Within HSE06, the (100) surface plane of Ga2AlAs3 (C2) (12.0 Å slab) is found to have a computed energy band gap of 1.59 eV.